{"compound": "rhombohedral scandium aluminate", "space_group": "No. 161", "experimental value": "ScAlO3 (Pnma): longitudinal speed of sound 9.25 km/s (polycrystal, bulk density 4.15 g/cm3); ScAlO3 (perovskite, Pnma): transverse speed of sound 5.72 km/s (isotropic aggregate value)", "method": "rigid-ion Morse (force field)", "elastic constant C44 [GPa]": 95.64, "Poisson's ratio (Hill average)": 0.285, "longitudinal speed of sound in a polycrystal [km/s]": 9.434, "transverse speed of sound in a polycrystal [km/s]": 5.174, "elastic Debye temperature [K]": 796.0}
{"compound": "cubic Si4GeC3", "space_group": "No. 215", "method": "DFT-PBEsol", "density [g/cm³]": 3.616, "mean distance to the nearest neighbour [Å]": 1.995, "lattice constant a [Å]": 4.664, "mean distance from C to its 4 nearest neighbours [Å]": 1.964, "mean distance from Ge to its 4 nearest neighbours [Å]": 2.211}
{"compound": "trigonal ScInGa2O6", "space_group": "No. 164", "method": "DFT-PBEsol", "lowest optical phonon at the zone centre (negative if imaginary) [cm⁻¹]": 95.26, "mean electronic relative permittivity": 4.516}
{"compound": "MgCdS2", "space_group": "P3m1", "system": "(11-20) surface, 4.1 Å film", "method": "DFT-HSE06", "electron affinity [eV]": 3.22}
{"compound": "cubic ordered CdTe0.25S0.75", "space_group": "No. 221", "method": "DFT-r2SCAN", "volume [Å³/atom]": 22.5}
{"compound": "trigonal Al2GaP2As(11-20) surface", "space_group": "No. 156", "system": "7.8 Å film", "method": "DFT (LDA)", "calculated smallest direct gap [eV]": 1.401}
{"compound": "FeNiB2", "space_group": "Pmn21", "method": "DFT-r2SCAN", "remark": "doubtful: it includes the strain energy of another functional's geometry", "energy of formation [eV/atom]": -0.20}
{"compound": "trigonal Ga3As2Sb(11-20) surface", "space_group": "No. 156", "system": "8.3 Å film", "method": "HSEsol", "electron affinity [eV]": 3.86}
{"compound": "tetragonal TiVC2", "space_group": "No. 123", "system": "substitutional scandium on the titanium site (Sc(Ti)), 1 in 8", "method": "DFT-r2SCAN", "density of states within about 0.4 eV of the Fermi level [states/eV per atom]": 0.373}
{"compound": "monoclinic YSc4N5", "space_group": "No. 12", "system": "neutral nitrogen vacancy (VN) (next to 4 Sc and 2 Y), 30-atom cell", "method": "DFT-PBE", "mean outward shift of the defect site's first shell of neighbours [Å]": 0.082, "largest shift of a host atom [Å]": 0.119}
{"compound": "tetragonal Pd5Pt3", "space_group": "No. 139", "method": "DFT-PBEsol", "density [g/cm³]": 15.81, "mean distance to the nearest neighbour [Å]": 2.747, "lattice constant a [Å]": 5.500, "lattice constant c [Å]": 7.762, "mean distance from Pt to its 12 nearest neighbours [Å]": 2.748, "mean distance from Pd to its 12 nearest neighbours [Å]": 2.748}
{"compound": "PbSiCS", "space_group": "R3m", "system": "sheet, 1 layer", "method": "PBEsol+D3", "cleavage energy [J/m2]": 0.28}
{"compound": "trigonal TaNbC", "space_group": "No. 156", "method": "PET-OMAD-S (machine-learned potential)", "energy of formation [eV/atom]": -0.60}
{"compound": "rutile vanadium dioxide(100) surface", "system": "9.1 Å film", "method": "DFT-PBEsol", "surface energy [J/m2]": 0.70}
{"compound": "ScAlN2", "space_group": "P-6m2", "system": "(11-20) surface, 3.5 Å film", "method": "DFT (LDA)", "mean distance to the nearest neighbour [Å]": 1.921, "distance between the film's outermost nuclei [Å]": 1.974, "shortest distance between two atoms [Å]": 1.843}
{"compound": "monoclinic In2Te2S", "space_group": "No. 8", "method": "r2SCAN+SOC", "remark": "doubtful: so small a gap may close between the k-points", "calculated band gap [eV]": 0.07}